DFT results

[optB88-vdW//rev-vdW-DF2] reaction Mo(CH2CHCH2)Cp(CO)2* + O* → Mo(CH2CHCH2)Cp(CO)* + CO2* on Mo(321) (remark: this method puts whole depositions too far uphill): ΔEr (each adsorbed species calculated separately) = 0.45 eV